Computed values

DFT-r2SCAN gives C<sub>3</sub>HfNb<sub>2</sub> in No. 164 a r2SCAN logarithmically averaged phonon energy ħω_log of 28.4 meV, a London magnetic penetration depth of the defect-free crystal from r2SCAN of 48 nm, a coherence length ξ of the defect-free superconductor calculated with the r2SCAN functional of 80 nm, a r2SCAN superconducting gap anisotropy on the Fermi surface of 19 % and a λ<sub>ep</sub>⟨(ħω)²⟩ with the r²SCAN functional of 1186 meV².
DFT-r2SCAN gives Zr3ZnO in Cmcm a r2SCAN logarithmically averaged phonon energy ħω_log of 17.4 meV, a London magnetic penetration depth of the defect-free crystal from r2SCAN of 70 nm, a coherence length ξ of the defect-free superconductor calculated with the r2SCAN functional of 249 nm, a r2SCAN superconducting gap anisotropy on the Fermi surface of 30 % and a λ<sub>ep</sub>⟨(ħω)²⟩ with the r²SCAN functional of 229 meV².
DFT-r2SCAN gives GaOZr<sub>3</sub> in No. 63 a r2SCAN logarithmically averaged phonon energy ħω_log of 19.1 meV, a London magnetic penetration depth of the defect-free crystal from r2SCAN of 70 nm, a coherence length ξ of the defect-free superconductor calculated with the r2SCAN functional of 434 nm and a λ<sub>ep</sub>⟨(ħω)²⟩ with the r²SCAN functional of 252 meV².
DFT-r2SCAN gives N<sub>4</sub>Sc<sub>2</sub>Zr<sub>3</sub> in No. 12 a r2SCAN logarithmically averaged phonon energy ħω_log of 32.2 meV, a London magnetic penetration depth of the defect-free crystal from r2SCAN of 57 nm, a coherence length ξ of the defect-free superconductor calculated with the r2SCAN functional of 181 nm, a r2SCAN superconducting gap anisotropy on the Fermi surface of 61 %, a λ<sub>ep</sub>⟨(ħω)²⟩ with the r²SCAN functional of 855 meV² and a clean-limit depairing current density of 17.1 MA/cm².
DFT-r2SCAN predicts that Lu<sub>5</sub>SbTe<sub>5</sub> in No. 12 has a r2SCAN logarithmically averaged phonon energy ħω_log of 10.0 meV and a λ<sub>ep</sub>⟨(ħω)²⟩ with the r²SCAN functional of 36 meV².
DFT-r2SCAN predicts that Ge<sub>2</sub>LaTc<sub>2</sub> in No. 12 has a r2SCAN logarithmically averaged phonon energy ħω_log of 18.1 meV, a London magnetic penetration depth of the defect-free crystal from r2SCAN of 103 nm, a coherence length ξ of the defect-free superconductor calculated with the r2SCAN functional of 402 nm and a λ<sub>ep</sub>⟨(ħω)²⟩ with the r²SCAN functional of 213 meV².
DFT-r2SCAN gives BaPd2Ga in Pmmn a r2SCAN logarithmically averaged phonon energy ħω_log of 10.4 meV and a λ<sub>ep</sub>⟨(ħω)²⟩ with the r²SCAN functional of 43 meV².
DFT-r2SCAN predicts that A15 SbTa<sub>3</sub> has a r2SCAN logarithmically averaged phonon energy ħω_log of 14.4 meV, a London magnetic penetration depth of the defect-free crystal from r2SCAN of 90 nm, a coherence length ξ of the defect-free superconductor calculated with the r2SCAN functional of 3041 nm and a λ<sub>ep</sub>⟨(ħω)²⟩ with the r²SCAN functional of 97 meV².
DFT-r2SCAN predicts that A15 AsV<sub>3</sub> has a r2SCAN logarithmically averaged phonon energy ħω_log of 29.0 meV, a London magnetic penetration depth of the defect-free crystal from r2SCAN of 103 nm, a coherence length ξ of the defect-free superconductor calculated with the r2SCAN functional of 406 nm and a λ<sub>ep</sub>⟨(ħω)²⟩ with the r²SCAN functional of 383 meV².
DFT-r2SCAN predicts that La2Pt3Si in P21/m has a r2SCAN logarithmically averaged phonon energy ħω_log of 8.1 meV, a London magnetic penetration depth of the defect-free crystal from r2SCAN of 81 nm, a coherence length ξ of the defect-free superconductor calculated with the r2SCAN functional of 152 nm, a r2SCAN superconducting gap anisotropy on the Fermi surface of 47 % and a λ<sub>ep</sub>⟨(ħω)²⟩ with the r²SCAN functional of 107 meV².
DFT-r2SCAN gives Cd<sub>4</sub>CuSe<sub>5</sub> in No. 82 a r2SCAN logarithmically averaged phonon energy ħω_log of 7.0 meV and a λ<sub>ep</sub>⟨(ħω)²⟩ with the r²SCAN functional of 36 meV².
DFT-r2SCAN predicts that BaSn<sub>3</sub>Zn in No. 107 has a r2SCAN logarithmically averaged phonon energy ħω_log of 7.5 meV, a London magnetic penetration depth of the defect-free crystal from r2SCAN of 43 nm, a coherence length ξ of the defect-free superconductor calculated with the r2SCAN functional of 830 nm, a r2SCAN superconducting gap anisotropy on the Fermi surface of 61 % and a λ<sub>ep</sub>⟨(ħω)²⟩ with the r²SCAN functional of 56 meV².
DFT-r2SCAN predicts that Pt2PdSi in Cmcm has a r2SCAN logarithmically averaged phonon energy ħω_log of 11.8 meV, a London magnetic penetration depth of the defect-free crystal from r2SCAN of 44 nm, a coherence length ξ of the defect-free superconductor calculated with the r2SCAN functional of 3657 nm and a λ<sub>ep</sub>⟨(ħω)²⟩ with the r²SCAN functional of 114 meV².
DFT-r2SCAN gives NTaZr in No. 129 a r2SCAN logarithmically averaged phonon energy ħω_log of 22.9 meV, a London magnetic penetration depth of the defect-free crystal from r2SCAN of 46 nm, a coherence length ξ of the defect-free superconductor calculated with the r2SCAN functional of 279 nm, a r2SCAN superconducting gap anisotropy on the Fermi surface of 176 % and a λ<sub>ep</sub>⟨(ħω)²⟩ with the r²SCAN functional of 564 meV².
DFT-r2SCAN gives La<sub>2</sub>NiSi in No. 38 a r2SCAN logarithmically averaged phonon energy ħω_log of 5.9 meV, a London magnetic penetration depth of the defect-free crystal from r2SCAN of 154 nm, a coherence length ξ of the defect-free superconductor calculated with the r2SCAN functional of 9 nm, a r2SCAN superconducting gap anisotropy on the Fermi surface of 33 % and a λ<sub>ep</sub>⟨(ħω)²⟩ with the r²SCAN functional of 172 meV².
DFT-r2SCAN gives SnZnZr<sub>6</sub> in No. 200 a r2SCAN logarithmically averaged phonon energy ħω_log of 14.5 meV, a London magnetic penetration depth of the defect-free crystal from r2SCAN of 75 nm, a coherence length ξ of the defect-free superconductor calculated with the r2SCAN functional of 63 nm, a r2SCAN superconducting gap anisotropy on the Fermi surface of 42 % and a λ<sub>ep</sub>⟨(ħω)²⟩ with the r²SCAN functional of 173 meV².